| formula | space group | case | method | remark | calculated band gap Eg [eV] | measured |
|---|---|---|---|---|---|---|
| TiZrHf2O8 | No. 35 | +1.2% equibiaxial strain in (001) | DFT (PBEsol) | - | 2.59 | - |
| ThSrBr6 | No. 148 | +1% equibiaxial strain in (0001) | DFT (r2SCAN) | - | 4.39 | - |
| Ga5As3Se3 | No. 25 | at the lattice parameters of Ga5P3Se3 | DD-r2SCANH | - | 1.80 | unstrained Ga2.5As1.5Se1.5 (alloy, sphalerite, F-43m): band gap 1.6 eV (conductivity and Hall vs temperature) |
| InPdLi2 | No. 216 | - | hybrid DFT (HSE06) | - | 0.00 | - |
| GaNiTa | No. 216 | - | DFT (LDA) | - | 0.20 | - |
| BiSnIn2Cu | No. 156 | at the lattice parameters of AuIn2SnBi | HISS | - | 0.00 | - |
| Ga2Mg6N | No. 225 | - | MS0 | - | 0.00 | - |
| RhVO4 (rhodium vanadate) | No. 109 | at the lattice parameters of RhTaO4 | hybrid DFT (HSE06) | - | 1.43 | - |
| AgTi6Ge | No. 187 | - | DFT (r2SCAN) | - | 0.00 | - |
| AlCo2Si2 | No. 164 | +1% equibiaxial strain in (0001) | PBEsol+DMFT | - | 0.00 | - |
| CuV | No. 221 | - | LDA+SOC | - | 0.00 | - |
| CuAs3O8 | C2/m | - | HSE12s | doubtful: it relaxed to a cell whose proportions differ from the given one's by over 8% | 2.17 | - |